amorphous InGaZnO4, O atom (neighbours Ga at 1.84 Å (which has 4 O), Ga at 1.85 Å (3 O), Zn at 1.93 Å (4 O); 3.35 Å from the defect) at an O vacancy holding one H (charge 0; as H on metal; the missing O was bonded to 2 Ga and 1 Zn; nearest metals Zn at 1.8 Å, Ga at 1.9 Å, Ga at 1.9 Å, Zn at 3.2 Å and In at 3.3 Å)
functional: r2SCAN meta-GGA
remark: not checked against measurements; a learned potential made the glass; it may ionize in a larger cell; this form is never the stable one in HSE06
oxygen-17 isotropic hyperfine coupling (HFC): -66.8 MHz
smallest-magnitude ¹⁷O A-tensor principal component: -53.3 MHz
intermediate-magnitude ¹⁷O A-tensor principal component: -53.6 MHz
principal ¹⁷O HFCC (largest in magnitude): -93.5 MHz

amorphous Ga-Zn-O with Ga:Zn = 2:1, O atom (neighbours Ga at 1.90 Å (which has 4 O), Ga at 1.90 Å (4 O), Ga at 1.95 Å (3 O); 2.99 Å from the defect) at an O vacancy (charge +1; the missing O was bonded to 2 Ga and 1 Zn; nearest metals Ga at 1.5 Å, Zn at 2.3 Å, Ga at 2.4 Å, Ga at 3.0 Å and Ga at 3.1 Å)
functional: r2SCAN meta-GGA
remark: not checked against measurements; a learned potential made the glass; this form is never the stable one in HSE06
oxygen-17 isotropic hyperfine coupling (HFC): -77.4 MHz
smallest-magnitude ¹⁷O A-tensor principal component: -67.0 MHz
intermediate-magnitude ¹⁷O A-tensor principal component: -67.4 MHz
principal ¹⁷O HFCC (largest in magnitude): -97.8 MHz

In-Ga-Zn oxide (amorphous, 1:2:1 metal atomic ratio), O atom (neighbours Ga at 1.92 Å (which has 4 O), Ga at 1.94 Å (4 O), In at 2.34 Å (5 O), In at 2.39 Å (6 O); 3.1 Å from the defect) at an O vacancy (charge +1; the missing O was bonded to 1 In, 1 Ga and 1 Zn; nearest metals Ga at 2.0 Å, Zn at 2.0 Å, In at 2.9 Å, Ga at 3.1 Å and Ga at 3.2 Å)
functional: LAK on r²SCAN geometries
remark: not checked against measurements; a learned potential made the glass; this form is never the stable one in HSE06
oxygen-17 isotropic hyperfine coupling (HFC): -27.7 MHz
smallest-magnitude ¹⁷O A-tensor principal component: -19.2 MHz
intermediate-magnitude ¹⁷O A-tensor principal component: -19.4 MHz
principal ¹⁷O HFCC (largest in magnitude): -44.5 MHz

Ga₂O₃ in the amorphous state, O atom (neighbours Ga at 1.84 Å (which has 4 O), Ga at 1.90 Å (5 O), Ga at 1.94 Å (3 O); 2.7 Å from the defect) at an O vacancy (charge +1; the missing O was bonded to 3 Ga; nearest metals Ga at 1.9 Å, Ga at 2.2 Å, Ga at 2.6 Å, Ga at 2.7 Å and Ga at 2.9 Å)
functional: HSE06 on r²SCAN geometries
remark: not checked against measurements; a learned potential made the glass; this form is never the stable one in HSE06
oxygen-17 isotropic hyperfine coupling (HFC): -133 MHz
smallest-magnitude ¹⁷O A-tensor principal component: -123 MHz
intermediate-magnitude ¹⁷O A-tensor principal component: -123 MHz
principal ¹⁷O HFCC (largest in magnitude): -153 MHz

In-Ga-Zn oxide (amorphous, 2:1:2 metal atomic ratio), O atom (neighbours Ga at 1.86 Å (which has 4 O), Ga at 1.86 Å (3 O), In at 2.18 Å (6 O); 5.42 Å from the defect) at an O vacancy holding one H (charge 0; as H on metal; the missing O was bonded to 2 In and 2 Zn; nearest metals Zn at 1.9 Å, In at 2.1 Å, In at 2.3 Å, Zn at 2.4 Å and Ga at 2.7 Å)
functional: HSE06 on r²SCAN geometries
remark: not checked against measurements; a learned potential made the glass; it may ionize in a larger cell; this form is never the stable one in HSE06
oxygen-17 isotropic hyperfine coupling (HFC): -59.7 MHz
smallest-magnitude ¹⁷O A-tensor principal component: -47.7 MHz
intermediate-magnitude ¹⁷O A-tensor principal component: -48.1 MHz
principal ¹⁷O HFCC (largest in magnitude): -83.2 MHz

amorphous Ga-Zn oxide (Ga:Zn = 5:1), O atom (neighbours Ga at 1.84 Å (which has 5 O), Ga at 1.85 Å (3 O), Zn at 2.04 Å (5 O); 3.24 Å from the defect) at an O vacancy (charge +1; the missing O was bonded to 3 Ga; nearest metals Ga at 1.6 Å, Ga at 2.7 Å, Ga at 2.8 Å, Ga at 3.1 Å and Ga at 3.4 Å)
functional: LAK on r²SCAN geometries
remark: not checked against measurements; a learned potential made the glass; this form is never the stable one in HSE06
oxygen-17 isotropic hyperfine coupling (HFC): -65.4 MHz
smallest-magnitude ¹⁷O A-tensor principal component: -52.3 MHz
intermediate-magnitude ¹⁷O A-tensor principal component: -52.5 MHz
principal ¹⁷O HFCC (largest in magnitude): -91.4 MHz

In-Ga-Zn oxide (amorphous, 1:3:2 metal atomic ratio), O atom (neighbours Ga at 1.86 Å (which has 4 O), Zn at 1.94 Å (4 O), Zn at 1.94 Å (4 O), In at 2.40 Å (4 O); 3.21 Å from the defect) at an O vacancy holding one H (charge 0; as H on metal; the missing O was bonded to 2 In and 1 Ga; nearest metals In at 1.7 Å, In at 2.0 Å, Ga at 2.2 Å, Zn at 3.4 Å and Zn at 3.5 Å)
functional: HSE06 on r²SCAN geometries
remark: not checked against measurements; a learned potential made the glass; this form is never the stable one in HSE06
oxygen-17 isotropic hyperfine coupling (HFC): -64.9 MHz
smallest-magnitude ¹⁷O A-tensor principal component: -53.9 MHz
intermediate-magnitude ¹⁷O A-tensor principal component: -54.0 MHz
principal ¹⁷O HFCC (largest in magnitude): -86.7 MHz

In-Ga-Zn oxide (amorphous, 10:1:1 metal atomic ratio), O atom (neighbours In at 2.05 Å (which has 3 O), In at 2.08 Å (6 O), In at 2.15 Å (5 O); 4.97 Å from the defect) at an O vacancy holding one H (charge 0; as H on metal; the missing O was bonded to 3 In; nearest metals In at 2.1 Å, In at 2.1 Å, In at 3.1 Å, In at 3.7 Å and Ga at 3.7 Å)
functional: HSE06 on r²SCAN geometries
remark: not checked against measurements; a learned potential made the glass; it may ionize in a larger cell; this form is never the stable one in HSE06
oxygen-17 isotropic hyperfine coupling (HFC): -70.4 MHz
smallest-magnitude ¹⁷O A-tensor principal component: -62.4 MHz
intermediate-magnitude ¹⁷O A-tensor principal component: -62.9 MHz
principal ¹⁷O HFCC (largest in magnitude): -86.0 MHz

amorphous Ga-Zn oxide (Ga:Zn = 1:1), O atom (neighbours Ga at 1.86 Å (which has 3 O), Ga at 1.89 Å (4 O), Zn at 2.02 Å (4 O); 3.23 Å from the defect) at an O vacancy holding one H (charge 0; as H on metal; the missing O was bonded to 2 Ga and 1 Zn; nearest metals Zn at 1.8 Å, Ga at 1.9 Å, Ga at 2.1 Å, Zn at 3.4 Å and Ga at 3.5 Å)
functional: r2SCAN meta-GGA
remark: not checked against measurements; a learned potential made the glass; this form is never the stable one in HSE06
oxygen-17 isotropic hyperfine coupling (HFC): -49.3 MHz
smallest-magnitude ¹⁷O A-tensor principal component: -40.1 MHz
intermediate-magnitude ¹⁷O A-tensor principal component: -40.2 MHz
principal ¹⁷O HFCC (largest in magnitude): -67.7 MHz

amorphous Ga-Zn-O with Ga:Zn = 1:2, O atom (neighbours Ga at 1.81 Å (which has 4 O), Ga at 1.88 Å (3 O), Zn at 1.93 Å (4 O); 2.65 Å from the defect) at an O vacancy (charge +1; the missing O was bonded to 2 Ga and 2 Zn; nearest metals Ga at 1.7 Å, Zn at 2.4 Å, Zn at 2.7 Å, Ga at 2.9 Å and Zn at 3.3 Å)
functional: LAK on r²SCAN geometries
remark: not checked against measurements; a learned potential made the glass; it may ionize in a larger cell; this form is never the stable one in HSE06
oxygen-17 isotropic hyperfine coupling (HFC): -78.0 MHz
smallest-magnitude ¹⁷O A-tensor principal component: -66.0 MHz
intermediate-magnitude ¹⁷O A-tensor principal component: -66.0 MHz
principal ¹⁷O HFCC (largest in magnitude): -101 MHz

amorphous In-Ga-O with In:Ga = 1:5, O atom (neighbours Ga at 1.94 Å (which has 3 O), Ga at 1.97 Å (5 O), In at 2.22 Å (6 O), In at 2.34 Å (5 O); 2.84 Å from the defect) at an O vacancy (charge +1; the missing O was bonded to 1 In and 2 Ga; nearest metals Ga at 1.5 Å, Ga at 2.5 Å, In at 2.6 Å, In at 3.4 Å and Ga at 3.6 Å)
functional: LAK on r²SCAN geometries
remark: not checked against measurements; a learned potential made the glass; this form is never the stable one in HSE06
oxygen-17 isotropic hyperfine coupling (HFC): -75.2 MHz
smallest-magnitude ¹⁷O A-tensor principal component: -66.3 MHz
intermediate-magnitude ¹⁷O A-tensor principal component: -66.7 MHz
principal ¹⁷O HFCC (largest in magnitude): -92.6 MHz

amorphous In-Zn oxide (In:Zn = 1:2), O atom (neighbours Zn at 1.92 Å (which has 4 O), In at 2.20 Å (6 O), In at 2.28 Å (6 O), In at 2.31 Å (6 O); H at 2.24 Å; 2.24 Å from the defect) at interstitial H (charge 0; as H on metal; nearest metals Zn at 1.7 Å, Zn at 1.8 Å, In at 2.3 Å, In at 2.7 Å and Zn at 3.5 Å)
functional: HSE06 on r²SCAN geometries
remark: a learned potential made the glass; this form is never the stable one in HSE06
oxygen-17 isotropic hyperfine coupling (HFC): -41.3 MHz
smallest-magnitude ¹⁷O A-tensor principal component: -17.3 MHz
intermediate-magnitude ¹⁷O A-tensor principal component: -17.5 MHz
principal ¹⁷O HFCC (largest in magnitude): -89.2 MHz

In-Ga-Zn oxide (amorphous, 1:1:2 metal atomic ratio), O atom (neighbours Ga at 1.87 Å (which has 3 O), Zn at 1.97 Å (4 O), In at 2.16 Å (5 O), Zn at 2.32 Å (5 O); 3.04 Å from the defect) at an O vacancy (charge +1; the missing O was bonded to 2 Ga and 1 Zn; nearest metals Ga at 1.6 Å, Ga at 2.0 Å, Zn at 2.3 Å, Zn at 3.5 Å and Ga at 3.6 Å)
functional: r2SCAN meta-GGA
remark: not checked against measurements; a learned potential made the glass; this form is never the stable one in HSE06
oxygen-17 isotropic hyperfine coupling (HFC): -38.9 MHz
smallest-magnitude ¹⁷O A-tensor principal component: -25.7 MHz
intermediate-magnitude ¹⁷O A-tensor principal component: -25.8 MHz
principal ¹⁷O HFCC (largest in magnitude): -65.3 MHz

amorphous In-Ga-O with In:Ga = 1:2, O atom (neighbours Ga at 1.86 Å (which has 4 O), Ga at 1.86 Å (3 O), Ga at 1.95 Å (5 O); 2.84 Å from the defect) at an O vacancy (charge +1; the missing O was bonded to 3 Ga; nearest metals Ga at 1.9 Å, Ga at 2.0 Å, Ga at 2.5 Å, In at 3.2 Å and Ga at 3.3 Å)
functional: HSE06 on r²SCAN geometries
remark: not checked against measurements; a learned potential made the glass; it may ionize in a larger cell; this form is never the stable one in HSE06
oxygen-17 isotropic hyperfine coupling (HFC): -64.6 MHz
smallest-magnitude ¹⁷O A-tensor principal component: -57.0 MHz
intermediate-magnitude ¹⁷O A-tensor principal component: -57.2 MHz
principal ¹⁷O HFCC (largest in magnitude): -79.6 MHz

amorphous Ga-Zn oxide (Ga:Zn = 1:5), O atom (neighbours Ga at 1.88 Å (which has 4 O), Ga at 1.89 Å (4 O), Zn at 2.06 Å (3 O), Zn at 2.31 Å (4 O); 3.66 Å from the defect) at an O vacancy holding one H (charge 0; as H on metal; the missing O was bonded to 1 Ga and 3 Zn; nearest metals Ga at 1.6 Å, Zn at 2.0 Å, Zn at 2.1 Å, Zn at 2.8 Å and Ga at 3.2 Å)
functional: LAK on r²SCAN geometries
remark: not checked against measurements; a learned potential made the glass; this form is never the stable one in HSE06
oxygen-17 isotropic hyperfine coupling (HFC): -49.7 MHz
smallest-magnitude ¹⁷O A-tensor principal component: -43.2 MHz
intermediate-magnitude ¹⁷O A-tensor principal component: -43.5 MHz
principal ¹⁷O HFCC (largest in magnitude): -62.5 MHz

In-Ga-Zn oxide (amorphous, 1:1:4 metal atomic ratio), O atom (neighbours Zn at 1.94 Å (which has 3 O), Zn at 1.95 Å (4 O), In at 2.07 Å (6 O), Zn at 2.17 Å (5 O); 3.28 Å from the defect) at an O vacancy (charge +1; the missing O was bonded to 4 Zn; nearest metals Zn at 1.8 Å, Zn at 1.9 Å, Zn at 2.0 Å, Zn at 3.0 Å and Zn at 3.3 Å)
functional: r2SCAN meta-GGA
remark: not checked against measurements; a learned potential made the glass; it may ionize in a larger cell; this form is never the stable one in HSE06
oxygen-17 isotropic hyperfine coupling (HFC): -49.7 MHz
smallest-magnitude ¹⁷O A-tensor principal component: -44.2 MHz
intermediate-magnitude ¹⁷O A-tensor principal component: -44.5 MHz
principal ¹⁷O HFCC (largest in magnitude): -60.4 MHz